First-principles data

| Formula | Case | Functional | Minimum W-Ir distance [angstrom] | Nearest-neighbor W-W distance (shortest) [angstrom] | Bader charge on the tungsten solute [e] | Normal expansion relative to the clean grain boundary [angstrom] |
|---|---|---|---|---|---|---|
| W-decorated Σ11 (113)[11̄0] STGB of FCC Ir | substituted for Ir, areal solute concentration 8.16 atoms/nm² | r2SCAN | 2.64 | 2.72 | 1.11 | 0.06 |